clean (001) surface of silicon with 2×1 periodicity, reaction GeH4(g) → GeH3* + H* (dissociative adsorption) at the two atoms of one dimer (bare Ge and bare Ge), A = 2.36 nm² per surface cell by transition-state theory on HSE06-D3(BJ)//r2SCAN+rVV10 (remark: r2SCAN+rVV10 missed its lab check on barriers) => log10 of the rate in s⁻¹ per unoccupied site for gas-phase reactant at 1 Torr crossing the barrier at 400 °C 1.7, log10 of the rate in s⁻¹ per unoccupied site for gas-phase reactant at 1 Torr crossing the barrier at 600 °C 2.1, log10 of the rate in s⁻¹ per unoccupied site for gas-phase reactant at 1 Torr crossing the barrier at 800 °C 2.4, log10 of the rate in s⁻¹ per unoccupied site for gas-phase reactant at 1 Torr crossing the barrier at 1000 °C 2.6, log10 of the rate constant in s⁻¹ from the adsorbed state at 400 °C 7.4, log10 of the rate constant in s⁻¹ from the adsorbed state at 600 °C 8.6
gaseous B(O)H, name: hydridooxoboron by binary-encounter-Bethe (BEB) theory on Hartree-Fock orbitals with an ωB97M-V threshold (remark: not checked against measurements) => total electron ionization cross section at 200 eV 2.79 Å², total electron ionization cross section at 500 eV 1.71 Å², total electron ionization cross section at 1000 eV 1.06 Å²
polar orthorhombic (Pca21) HfO2 with Ca on 3.12% of the cation sites and compensating vacancies on 1.56% of the O sites, (001) film, 0% biaxial strain, Hf31CaO63 SQS cell, homogeneous polarization switching via Pbcm with O crossing the cation planes by LDA (remark: the same calculation in r2SCAN+rVV10 missed its lab check; real films switch at far lower fields) => intrinsic coercive field from the maximum slope of the switching path, forward 19.4 MV/cm, intrinsic Ec from the steepest slope of the path (backward) 19.3 MV/cm
one Ir atom adsorbed on Si(111) with each topmost Si atom capped by a single F by transition-state theory on r2SCAN+rVV10 (remark: this method missed its lab check on barriers; it lies within the top layers, so is no ordinary adatom; may depend on the cell and k-mesh; an idealized termination) => hopping rate per path in the easiest direction at 25 °C 6.4e-23 s⁻¹, hopping rate per path in the easiest direction at 100 °C 5.4e-16 s⁻¹, hopping rate per path in the easiest direction at 250 °C 4.2e-08 s⁻¹, hopping rate per path in the easiest direction at 400 °C 0.00099 s⁻¹
bixbyite In2O3, native oxygen interstitial (O_i), charge -1, spin 1/2, about C1 symmetry, nucleus: In with 7 O at 2.14 to 2.38 Å, 2.38 Å from the atom with the most spin by PBEsol on HSE06 geometries (remark: this charge is never the stable one; the isotropic part lacks core polarization) => ¹¹⁵In isotropic hyperfine constant -107 MHz, ¹¹⁵In anisotropic HF coupling A_aniso (A∥ = A_iso + 2A_aniso) 4.12 MHz
sapphire (Al2O3), fluorine replacing oxygen (F_O), charge 0, spin 1/2, about C2 symmetry, nucleus: Al with 1 F at 1.78 Å and 5 O at 1.85 to 1.97 Å, 2.96 Å from the atom with the most spin, mean of 2 alike by HSE06 (remark: this charge is never the stable one; the isotropic part lacks core polarization) => ²⁷Al isotropic hyperfine coupling constant 24.2 MHz, ²⁷Al anisotropic hyperfine constant b (A∥ = a + 2b) 1.69 MHz
oxidative addition reaction Co(CO)2(NO) + H2O → CoH(OH)(CO)2(NO) in the gas phase by ωB97M-V//ωB97X-D3(BJ) (remark: this method missed its lab check on transition metals' reaction enthalpies; spin-contaminated) => enthalpy change from reactants to products at 298 K 82.7 kJ/mol, ΔG of reaction at 100 °C and 1 bar 135.5 kJ/mol, ΔG of reaction at 200 °C and 1 bar 149.6 kJ/mol, ΔG of reaction at 300 °C and 1 bar 163.6 kJ/mol, ΔG of reaction at 400 °C and 1 bar 177.3 kJ/mol
Ti-O bond-breaking step in the wet etch of Ti(OH)3-OSi(OH)3 (cluster model of Ti silicate) by aqueous HF with H3O⁺, extra explicit H2O: 3, etchant: 1 mol/L, preassociated, pathway: metal binds incoming ligand first by ωB97M-V/SMD//B3LYP-D4 (remark: this method missed its lab check; includes the metal's uptake of water; the metal may hold too few waters; forms with a further bridge, which can be much lower, were left out) => Gibbs free energy of association of the separated reactants into the reactant complex at 25 °C -13.3 kJ/mol, ΔG of the first intermediate (bond unbroken, new non-aqua ligand on the metal) vs. separated reactants at 25 °C -50.5 kJ/mol, Gibbs free energy of the second transition state (H transfer) relative to the separated reactants at 25 °C -30.1 kJ/mol, ΔG(IM2) relative to isolated reactants (bond unbroken, new metal-bound group other than H₂O, T = 25 °C) -31.0 kJ/mol, Gibbs free energy change from the isolated reactants to transition state 3 (titanium–oxygen bond scission) at 25 °C -17.9 kJ/mol, free energy of the product complex with respect to the isolated reactants at 25 °C -31.6 kJ/mol